| Formula | Symmetry | Method | Resistivity at 300 K [μΩ cm] |
|---|---|---|---|
| YCoC2 | Amm2, #38 | r²SCAN | 58.5 |
| ZrSiSe | P4/nmm, #129 | PBEsol | 21.0 |
| Au2InSb | P-6m2, #187 | r²SCAN | 16.2 |
| pyrite-type RhTe2 | - | r²SCAN | 46.1 |
| Zr2MoN2 | P4/nmm, #129 | PBEsol | 11.7 |
| TbNi2Al3 | P6/mmm, #191 | r²SCAN | 15.0 |
| SrPtSb2 | Cmcm | r²SCAN | 38.6 |
| HfBi | P213, #198 | r²SCAN | 26.0 |